Formula; Space group; Method; K/μ; Speed of sound (longitudinal) [km s⁻¹]; Transverse speed of sound [km s⁻¹]; Mean acoustic wave velocity [km s⁻¹]; Characteristic Debye temperature Θ [K]; Minimum lattice contribution to the thermal conductivity [W m-1 K-1]
V₄NiCuO₁₂; C2; r2SCAN+U; 2.11; 5.71; 3.08; 3.43; 434; 1.2